Crystal  Symmetry  System  Method  Energy relative to the unstrained cell [meV/atom]  Shear stress [GPa]
rhombohedral LiN3  R-3m  +3.38% shear deformation between [0001] and [1-100]  SCAN+rVV10  -1.013  -0.910